When pyrite-type OsSe<sub>2</sub> is calculated with HSE06+D3, the net magnetization is 0.00 μB per atom.

When tetragonal In<sub>3</sub>TiCl<sub>2</sub>F<sub>4</sub> (P4/mmm) is calculated with r2SCAN+U, the net magnetization is 0.00 μB per atom.